We ran r²SCAN on tetragonal CrPd5Au2 (space group I4/mmm) and found that its magnetization is 0.38 T and its spin polarization P at the Fermi energy is 39 %.
When orthorhombic NbMnNi (space group Amm2) is calculated with r²SCAN, the magnetization is 0.32 T and the spin polarization P at the Fermi energy is 8 %.
When tetragonal LaYSb (space group P4/nmm) is calculated with r²SCAN+rVV10, the magnetization is 0.023 T and the spin polarization P at the Fermi energy is -45 %.
When trigonal NaBaPuCl6 (space group P-31c) is calculated with r²SCAN+rVV10, the magnetization is 0.21 T.